Calculated properties

At the rev-vdW-DF2 level, the band of the antisymmetric deformation of CH3 bonded to Si (2 modes per cell) at the reacting site after the step O-H* + SiMe2(NMe2)2 → O-SiMe(NMe2)2* + CH4 on amorphous SiO2 with 4.1 OH/nm² (1.5 nm² cell) (remark: not checked against measurements; one small patch, and a learned potential made the glass; the product may have lower forms) shows an IR intensity per cell with the field normal to the surface of 2.6 km/mol.

At the PBEsol level, the band of the antisymmetric stretch of H bonded to Ge and Si (one mode per cell) at the reacting site after the step Ge2H6(g) → Ge2H5* + H* (at neighbouring atoms of two dimers in one row (bare Si and bare Si)) on Si(001)-2×1 surface without adsorbates (2.4 nm² cell) (remark: not checked against measurements; the product may have lower forms) shows an IR intensity per cell with the field normal to the surface of 160 km/mol.